First-principles data

tetragonal HfO2, at 8 GPa | BLYP | direction-averaged hole mass mh (harmonic mean) 1.201 m_0